First-principles data

additional O atom in a-Ti42Si8N50, in one cell, at the most stable site, with nearby atoms Ti 1.97, Ti 2.01, Ti 2.14, Ti 2.20 Å away, without zero-point energy; RPBE on rescaled r²SCAN geometries (remark: not checked against measurements; a learned potential made the glass); solution energy per atom at the most stable site relative to triplet O2 gas -3.86 eV
rutile GeO2, V_O-V_O pair, charge 0; DFT (r2SCAN) (remark: such values missed their lab check); Ge 2p EB(defective) − EB(pristine) in the initial-state picture for an atom 1.3 Å from the defect centre -0.15 eV; Ge 2p EB(defective) − EB(pristine) in the initial-state picture for an atom 1.4 Å from the defect centre -0.54 eV; O 1s binding-energy shift from the defect-free crystal in the initial-state approximation (average of 2 atoms 2.3 Å from the defect center) 0.07 eV; O 1s binding-energy shift from the defect-free crystal in the initial-state approximation (average of 2 atoms 2.4 Å from the defect center) -0.17 eV; Ge 2p EB(defective) − EB(pristine) in the initial-state picture for an atom 3.1 Å from the defect centre -0.09 eV; O 1s EB(defective) − EB(pristine) in the initial-state picture for an atom 3.1 Å from the defect centre -1.02 eV
β-Si3N4 (P63/m), P on Si's site next to P on Si's site, charge 0, Cs symmetry, local vibrational mode: the 4th highest of 4, in a phonon gap; DFT (r2SCAN); modal KE fraction (N neighbour, 1.54 Å from defect P) 0.27; fraction of the mode's kinetic energy on a nearby Si atom 0.26; kinetic energy distribution (KED) fraction for the P atom in the defect 0.14; proportion of the vibrational mode's kinetic energy carried by an N neighbour 1.70 Å away from the P of the defect (greatest share of 3 such neighbours) 0.04; fractional contribution to the mode's kinetic energy from the 2nd largest contributor of 3 nitrogen atoms 1.70 Å from the defect's phosphorus 0.03; proportion of the vibrational mode's kinetic energy carried by an N neighbour 1.70 Å away from the P of the defect (3rd greatest share of 3 such neighbours) 0.03
CoSi(100) slab with one Cu atom substituted at the Co site 0.9 Å below its Co/Si-terminated surface; r²SCAN+rVV10 on rescaled rev-vdW-DF2 geometries (remark: the same calculation in rev-vdW-DF2 missed its lab check on pure metals; the slab may have a lower magnetic state); segregation energy relative to the equivalent site 4.3 Å below the surface (negative if this site is favored) -0.39 eV
Ga-O bond breaking by H2O, with assistance from NH3, in the water-solvated Ga(OH)2(H2O)-OGa(OH)2(H2O) cluster model of Ga2O3, 3 further explicit waters, etchant at 1 mol/L, hydrolysis; ωB97M-V/C-PCM//B3LYP-D4 (remark: this method missed its lab check; includes the metal's uptake of water; the metal may hold too few waters; forms with a further bridge, which can be much lower, were left out); ΔG of the reactant complex vs. separated reactants (25 °C) -36.2 kJ mol⁻¹; relative Gibbs free energy of the Ga–O cleavage TS at 25 °C (separated reactants = 0) -6.7 kJ mol⁻¹; ΔGPC relative to isolated reactants (T = 25 °C) -22.5 kJ mol⁻¹
protonolysis reaction MoCl5(g) + N2H4(g) → Mo(NH2NH)Cl4(g) + HCl(g); PBE0-D3(BJ)//ωB97X-D3(BJ) (remark: the same calculation in ωB97M-V missed its lab check on activation energies); enthalpic barrier at 298 K from infinitely separated reactants along the doublet reaction path -38.4 kJ mol⁻¹
pristine copper (111) substrate, N atom (bonded to H, and to 3 Cu of the surface) of intact adsorbed NH, coverage 1.14 per nm²; RPBE ΔSCF on r²SCAN+rVV10 geometries (remark: not checked against measurements); nitrogen 1s core-electron binding energy shift (ΔCEBE) from N bonded to 3 H in gaseous NH3, after addition of the work function of the surface without adsorbate -4.45 eV
antipolar o-Hf0.5Zr0.5O2 (Pbca) with 6.25% Y cation substitution compensated by 1.56% vacancies on the O sublattice, clamped to the polar phase's (111) plane at +2% biaxial strain, in its own lowest orientation, one quasi-random Hf15Zr15Y2O63 cell; r²SCAN+rVV10; mean Bader net atomic charge on yttrium 2.25 e; mean Bader net atomic charge on hafnium 2.73 e; mean Bader net atomic charge on zirconium 2.69 e; mean Bader net atomic charge on oxygen -1.36 e